At the HSE06 on r2SCAN geometries level, an O atom (neighbours Ga at 1.83 Å (which has 4 O), In at 2.10 Å (3 O), In at 2.32 Å (5 O); 3.21 Å from the defect) at an O vacancy (charge +1; the missing O was bonded to 2 In and 1 Ga; nearest metals In at 1.5 Å, Ga at 2.6 Å, In at 2.7 Å, Zn at 3.2 Å and In at 4.7 Å) in amorphous In-Ga-Zn oxide (In:Ga:Zn = 4:1:1) (remark: a learned potential made the glass; this form is never the stable one in HSE06) shows a spin-up minus spin-down s-electron count in the atomic PAW sphere of 0.005 electrons and a p-orbital spin population in the atom's PAW sphere of 0.055 electrons.